HSE06 on r2SCAN geometries gives 3C-SiC (F-43m) with In on 3.7% of the C sites (1.8×10²¹ cm⁻³) (periodic array of neutral dopants, at the undoped r2SCAN lattice, no spin-orbit coupling) (remark: not checked against measurements; unreliable, as the coarse k-mesh may polarize the carriers falsely; dopant states pin the Fermi level, so the carrier count is an estimate) a magnetic moment per dopant of 1.64 μB, a magnetic moment on In of 0.30 μB and a magnetic moment on In's neighbors of 0.28 μB. LAK on r2SCAN+rVV10 geometries gives MoS2 (2H polytype, P63/mmc) containing 7.7×10²⁰ Tc atoms per cm³ on 4.17% of its Mo lattice sites (bulk layered crystal, periodic neutral dopants, undoped r2SCAN+rVV10 lattice, site symmetry mm2, no SOC) (remark: not checked against measurements; another form is close in energy, and other methods may prefer it) a magnetic moment per dopant of 1 μB, a magnetic moment on Tc of 0.51 μB and a magnetic moment on Tc's neighbors of 0.10 μB.